PET-MAD-S 1.6 (machine-learned potential) run on TiTe [Pnma], (001) surface, 10.0 Å film finished: surface energy σ = 0.7 J/m^2
PBEsol run on (100)-oriented Be2SnGeP4 surface [#82], d_slab = 10.5 Å (remark: doubtful: the cells may differ in a second way, such as a distortion that only some of them made, so their differences needn't come from the stated change) finished: surface energy σ = 1.1 J/m^2
HSE06 run on (100)-oriented MnAuAg surface [#107], d_slab = 6.6 Å (remark: doubtful: it includes the strain energy of another functional's geometry) finished: surface energy σ = 1.1 J/m^2
PBEsol run on (101)-oriented Ta4Mn surface [#87], d_slab = 8.6 Å finished: surface energy σ = 3.2 J/m^2
r²SCAN run on YRuSn2 [Cmcm], (001) surface, 14.7 Å film finished: surface energy σ = 1.2 J/m^2
PBEsol run on (100)-oriented GdInO3 surface [#62], d_slab = 8.8 Å finished: surface energy σ = 1.2 J/m^2
LDA run on MgSc5Ir4 [P4/mmm], (101) surface, 12.3 Å film (remark: doubtful: it includes the strain energy of another functional's geometry) finished: surface energy σ = 2.4 J/m^2
PBEsol run on (110)-oriented Hf3CuC surface [#63], d_slab = 9.5 Å finished: surface energy σ = 2.5 J/m^2
PBEsol run on Y3Co2 [P-3m1], (10-11) surface, 9.8 Å film finished: surface energy σ = 1.2 J/m^2
PET-OMAD-S (machine-learned potential) run on (0001)-oriented hexagonal K3Bi surface [#194], d_slab = 10.9 Å finished: surface energy σ = 0.2 J/m^2
r²SCAN run on TiCo5 [Cmmm], (100) surface, 3.5 Å film (remark: doubtful) finished: surface energy σ = 2.4 J/m^2
PBEsol run on (100)-oriented Sc2Se surface [#62], d_slab = 14.4 Å finished: surface energy σ = 1.0 J/m^2
PBEsol run on TiVO4 [P21/m], (010) surface, 9.2 Å film finished: surface energy σ = 0.6 J/m^2
PBEsol run on HfTi2Al4 [I4/mmm], (101) surface, 12.4 Å film finished: surface energy σ = 1.9 J/m^2
HSE06 run on (111)-oriented AuAg3In8 surface [#221], d_slab = 11.4 Å (remark: doubtful: it includes the strain energy of another functional's geometry) finished: surface energy σ = 0.5 J/m^2
PBEsol run on (100)-oriented Mg3Pt7 surface [#12], d_slab = 6.9 Å finished: surface energy σ = 1.6 J/m^2
HSE06 run on (100)-oriented ordered Ga0.6Al0.4As surface [#119], d_slab = 8.0 Å finished: surface energy σ = 0.7 J/m^2
r²SCAN run on (11-20)-oriented ScCo2ZnGe2 surface [#164], d_slab = 5.9 Å finished: surface energy σ = 1.7 J/m^2
PET-MAD-S 1.6 (machine-learned potential) run on (010)-oriented MgCdZn3Te5 surface [#44], d_slab = 8.8 Å finished: surface energy σ = 0.3 J/m^2
r²SCAN run on TiNb [Pm-3m], (110) surface, 18.2 Å film finished: surface energy σ = 1.9 J/m^2
r²SCAN run on Nb4Ru5Zn [P4/mmm], (110) surface, 8.9 Å film finished: surface energy σ = 2.1 J/m^2
r²SCAN run on Fe3Co3Pt2Ni2 [P4mm], (110) surface, 5.9 Å film finished: surface energy σ = 2.4 J/m^2
LAK run on (010)-oriented YO2 surface [#12], d_slab = 5.6 Å (remark: doubtful: it includes the strain energy of another functional's geometry) finished: surface energy σ = 1.6 J/m^2
r²SCAN run on (11-20)-oriented ScAu2AgGa2 surface [#164], d_slab = 4.4 Å finished: surface energy σ = 1.0 J/m^2
r2SCAN+D4 run on CaCuAs [P-62m], (10-10) surface, 17.5 Å film (remark: doubtful: it includes the strain energy of another functional's geometry) finished: surface energy σ = 1.1 J/m^2
PET-OMAD-S (machine-learned potential) run on (11-20)-oriented GaAl5 surface [#187], d_slab = 7.1 Å finished: surface energy σ = 1.0 J/m^2
PBEsol run on (100)-oriented Zr4CoPt surface [#97], d_slab = 6.5 Å finished: surface energy σ = 2.0 J/m^2
LDA run on (11-20)-oriented ZnAlAsS surface [#160], d_slab = 9.8 Å (remark: doubtful: it includes the strain energy of another functional's geometry) finished: surface energy σ = 0.7 J/m^2
r²SCAN run on HfPtSi2 [Pmn21], (010) surface, 11.4 Å film finished: surface energy σ = 1.8 J/m^2
HSE06 run on (0001)-oriented ScTi3In3 surface [#176], d_slab = 7.0 Å (remark: doubtful: it includes the strain energy of another functional's geometry) finished: surface energy σ = 1.3 J/m^2
PBEsol run on BeCu [Pm-3m], (110) surface, 15.1 Å film finished: surface energy σ = 2.1 J/m^2
PET-MAD-S 1.6 (machine-learned potential) run on CsBr2 [I4/mmm], (110) surface, 13.8 Å film finished: surface energy σ = 0.1 J/m^2